Computed values

Calculations on a surface Zn atom (bonded to 2 F and O, and to Cl of the adsorbate; 1.3 Å below the adsorbate-free surface's top heavy atom) beside reacted HCl (split into Cl (on Zn) and H (on O)) on fluorinated wurtzite ZnO(10-10) (F coverage 11.9 nm⁻²) (coverage 0.75 per nm²) with r2SCAN ΔSCF on r2SCAN+rVV10 geometries (remark: its lab check passed, but had no case like this; the surface is metastable, as it has a lower form; other products may be lower) yield a core-level Zn 2p3/2 binding-energy shift (relative to the substrate's own line) of 0.96 eV, an initial-state part of the Zn 2p3/2 shift (relative to the substrate's own line) of 0.36 eV and a final-state (screening) part of the Zn 2p3/2 shift (relative to the substrate's own line) of 0.60 eV.